| Crystal | Symmetry | Method | Remark | Mixing energy relative to CaTiO3 and CaTiS3 in the I4/mcm structure [meV per atom] |
|---|---|---|---|---|
| Ca2Ti2S5O | Fmm2 | PBEsol | doubtful: the cell and its end members may not have kept one structure | 49.42 |